Computed values

Tutton salt Rb<sub>2</sub>Cu(SO<sub>4</sub>)<sub>2</sub>·6H<sub>2</sub>O was studied in r²SCAN+U, where its per-atom electron population of the occupied Rb(4p) states equals 6.0, its Rb 4p-band center vs. VBM (occupied states) equals -8.44 eV, its per-atom electron population of the occupied Cu(3d) states equals 9.2, its Cu 3d-band center vs. VBM (occupied states) equals -3.01 eV, its per-atom electron population of the occupied H(1s) states equals 0.4 and its H 1s-band center vs. VBM (occupied states) equals -7.17 eV.